Calculated properties

According to DFT (PBEsol), CdHg2ZnS4 (P3m1, trigonal) (remark: doubtful) has a lattice thermal conductivity along the c axis at 300 K of 1.218 W/(m K).

According to DFT (PBEsol), Mg3BN3 (P4/mmm, tetragonal) (input space group Pmmm, No. 47) (remark: doubtful) has a lattice thermal conductivity along the c axis at 300 K of 10.97 W/(m K).

According to DFT (PBEsol), Cu2GaAlS4 (I-42m, tetragonal) (remark: doubtful) has a lattice thermal conductivity along the c axis at 300 K of 10.73 W/(m K).

At the DFT (PBEsol) level, AlBAs2 (P-4m2) (remark: doubtful: two programs disagree under PBEsol) shows a lattice thermal conductivity along the c axis at 300 K of 23.07 W/(m K).

According to r2SCAN+rVV10, h-BN (P63/mmc) (remark: doubtful) has a lattice thermal conductivity along the c axis at 300 K of 7.624 W/(m K). In the lab, it shows a thermal conductivity of 1.7 W/(m K) (hexagonal, polycrystal, along c, 298 K, pyrolytic BN, textured).

At the r2SCAN meta-GGA level, Al2CO (P-4m2) (remark: doubtful) shows a lattice thermal conductivity along the c axis at 300 K of 39.16 W/(m K).

According to r2SCAN meta-GGA, MgCd3Te4 (P3m1, trigonal) (remark: doubtful) has a lattice thermal conductivity along the c axis at 300 K of 4.334 W/(m K).

At the r2SCAN meta-GGA level, In7PAs4Sb2 (R3m, rhombohedral) (remark: doubtful) shows a lattice thermal conductivity along the c axis at 300 K of 9.476 W/(m K).

At the DFT (PBEsol) level, Pb3Ge11 (R3m, rhombohedral) (remark: doubtful; metallic, and in good metals electrons carry most of the heat; the lattice part leaves out scattering by electrons, so may be too high) shows a lattice thermal conductivity along the c axis at 300 K of 2.706 W/(m K).

According to r2SCAN meta-GGA, CdAl4As4S (R3m, rhombohedral) (remark: doubtful) has a lattice thermal conductivity along the c axis at 300 K of 7.768 W/(m K).

According to DFT (PBEsol), Hg7S2Se3Te2 (R3m, rhombohedral) (remark: doubtful) has a lattice thermal conductivity along the c axis at 300 K of 0.552 W/(m K).

According to DFT (PBEsol), MgHgSn2As4 (I-4, tetragonal) (remark: doubtful) has a lattice thermal conductivity along the c axis at 300 K of 2.048 W/(m K).

According to DFT (PBEsol), MgZn3Se4 (P3m1, trigonal) (remark: doubtful) has a lattice thermal conductivity along the c axis at 300 K of 9.322 W/(m K).

At the r2SCAN meta-GGA level, In2Al3Sb5 (R3m, rhombohedral) (remark: doubtful) shows a lattice thermal conductivity along the c axis at 300 K of 10.49 W/(m K).

According to DFT (PBEsol), Y2O2Te (I4/mmm) (at 2.5 GPa) (remark: doubtful) has a lattice thermal conductivity along the c axis at 300 K of 3.748 W/(m K).

According to r2SCAN meta-GGA, Cu2HgSiSe4 (I-42m, tetragonal) (remark: doubtful) has a lattice thermal conductivity along the c axis at 300 K of 1.252 W/(m K).